Calculated properties

RbPd4B2 (No. 65) by r2SCAN+rVV10 → net moment 0.00 μB/atom
KMnO2 (No. 122) by HSE06 hybrid DFT → calculated least direct gap 2.66 eV